Calculated properties

With MVS, we obtain for the (110) surface of MgRhPdZn (F-43m) (8.6 Å film) (remark: doubtful) a density of states within about 0.2 eV of the Fermi level of 0.252 states/eV per atom. With r²SCAN, we obtain for the (110) surface of Co6Ni3Cu (Amm2) (7.6 Å film) a density of states within about 0.2 eV of the Fermi level of 0.815 states/eV per atom, a spin polarisation near the Fermi level of -63.30 % and a largest spin moment on one atom of 2.160 μB. Calculations on Hf5MnFe4 (#123) with TM yield a density of states within about 0.2 eV of the Fermi level of 0.370 states/eV per atom. Calculations on WPt5 (#65) with HISS yield a density of states within about 0.2 eV of the Fermi level of 0.556 states/eV per atom.